First-principles data

1. TiTe₃(10-3) surface (No. 11): vdW-DF-cx (remark: perhaps lowered by a distortion) surface energy γ 0.3 J/m^2
2. LaRuPtSi₂(112) surface (No. 129): DFT-r2SCAN surface energy γ 1.6 J/m^2
3. Ca₇NdAl₄Ta₄O₂₄(001) surface (No. 1): r²SCAN+U (remark: may be polar) surface energy γ 1.4 J/m^2
4. ZrSiO(150) surface (No. 63): DFT-r2SCAN surface energy γ 1.0 J/m^2
5. Al13AsP10Se3 (P3), (10-10) surface: r²SCAN+rVV10 surface energy γ 1.0 J/m^2
6. Cu₃Be₄Al₅O₁₆(-121) surface (No. 2): r²SCAN+U surface energy γ 1.6 J/m^2
7. ordered MgIn₀.₂₅Ga₁.₇₅Te₄(010) surface (No. 1): DFT-r2SCAN surface energy γ 0.4 J/m^2
8. Nb3As2S2 (P63/mmc), (0001) surface: DFT-r2SCAN surface energy γ 0.1 J/m^2
9. Fe₂Al₃Si₃(010) surface (No. 14), no spin: DFT-r2SCAN surface energy γ 1.5 J/m^2
10. wurtz-stannite Ag₂CdGeS₄(010) surface: r²SCAN+rVV10 surface energy γ 0.3 J/m^2
11. Bi₅Ti₂Ta₁₅Nb₂O₅₄(010) surface (No. 1): DFT-r2SCAN surface energy γ 1.1 J/m^2
12. La₂B₈O₁₅(100) surface (No. 13): DFT-r2SCAN surface energy γ 1.1 J/m^2
13. ordered Hf₀.₅Zr₁.₅O₃(201) surface (No. 35): DFT-r2SCAN surface energy γ 1.6 J/m^2
14. SnGe₅(2-12) surface (No. 2): r²SCAN+rVV10 surface energy γ 1.2 J/m^2
15. MnCo₁₀B₃(110) surface (No. 225): DFT-r2SCAN surface energy γ 2.5 J/m^2
16. Al4SiO8 (C2/m), (20-1) surface: DFT-r2SCAN surface energy γ 1.2 J/m^2
17. Ba₂Sr₃O(O₂)₄(10-2) surface (No. 12): DFT-r2SCAN surface energy γ 0.3 J/m^2
18. Sc(SH)S(11-20) surface (No. 156): DFT-r2SCAN surface energy γ 0.6 J/m^2
19. Ta₃Ga₂C₂(0001) surface (No. 164): DFT-r2SCAN surface energy γ 1.5 J/m^2
20. Cd₄ZnBe₃S₈(010) surface (No. 1): r²SCAN+rVV10 surface energy γ 0.6 J/m^2
21. Rb₂Zn₃O₄(20-1) surface (No. 15): DFT-r2SCAN surface energy γ 0.6 J/m^2
22. Lu5Pd4Zr10N20 (C2/m), (112) surface: DFT-r2SCAN surface energy γ 1.5 J/m^2
23. BiTh2TaO8 (I-42m), (001) surface: DFT-r2SCAN surface energy γ 1.1 J/m^2
24. La4Cu2Te3 (C2/m), (10-3) surface: DFT-r2SCAN surface energy γ 0.6 J/m^2
25. Ca₄Y₇Bi₄NbS₈(01-11) surface (No. 156): DFT-r2SCAN surface energy γ 0.5 J/m^2
26. NaGdAg₃Ir₃(SO₄)₈(100) surface (No. 5): DFT-r2SCAN surface energy γ 0.4 J/m^2
27. CsYTe₄(111) surface (No. 129): r²SCAN+rVV10 surface energy γ 0.4 J/m^2
28. Zr₃O₃N₂(001) surface (No. 2): DFT-r2SCAN surface energy γ 1.3 J/m^2
29. Ta₂WC₃(20-21) surface (No. 186): DFT-r2SCAN surface energy γ 3.0 J/m^2
30. La₂O₂(CO₃) (No. 15), (20-1) face: DFT-r2SCAN surface energy γ 0.9 J/m^2
31. AlAs (P63mc), (11-20) surface: r²SCAN+rVV10 surface energy γ 0.9 J/m^2
32. Hf₂Zr₄AgHg(012) surface (No. 47): r²SCAN+rVV10 surface energy γ 2.1 J/m^2